[LAK] rhombohedral Ta5Al2C3 in R-3m: near-Fermi-level density of states (DOS, window half-width ≈ 0.2 eV) = 0.179 states/eV per atom
[PBEsol] trigonal Pt2NiCuAl5 in P3m1: unit cell dimension a = 4.047 Å, c = 10.25 Å, crystallographic density Dx = 7.390 g/cm^3, average distance from each atom to its closest neighbor = 2.462 Å, minimum distance from Ni to its nearest neighbors = 2.387 Å, longest Ni bond length in the first coordination shell = 2.943 Å
[PBE] rhombohedral YbZnS2 in R-3m, at 4 GPa: atomic volume = 18.5 Å^3/atom
[WC] rhombohedral Pt4Pd in R-3m: near-Fermi-level density of states (DOS, window half-width ≈ 0.2 eV) = 1.884 states/eV per atom
[PBE] Al: Debye temperature ΘD from the average sound velocity = 422.9 K; vs measured: Debye temperature 375 K
[PBE+D2] InS, 2D slab, on the lattice of InSe: calculated Eg (direct) = 1.696 eV
[PBE] orthorhombic BaRbFe4As4 in Cmmm: atomic volume = 20.1 Å^3/atom
[PET-OMat-S (machine-learned potential)] rhombohedral Zn5STe4 in R3m: bulk modulus B = 45 GPa
[LDA] rhombohedral KRbSn2O3 in R-3m (remark: doubtful): static k value = 12.5
[MACE-MPA-0 (machine-learned potential)] tetragonal ZrSnS4 in P-4m2: atomic volume = 22.2 Å^3/atom
[r2SCAN] tetragonal CuCdS2 in P-4m2 (remark: doubtful: it includes the strain energy of another functional's geometry): formation enthalpy = -0.45 eV per atom
[rev-vdW-DF2] B8N7As in Fmm2: crystallographic density Dx = 2.696 g/cm^3, average distance from each atom to its closest neighbor = 1.497 Å, unit cell dimension a = 5.266 Å, unit-cell edge length b = 13.30 Å, c = 9.122 Å, mean bond length between the As site and its 3 nearest neighbours = 1.744 Å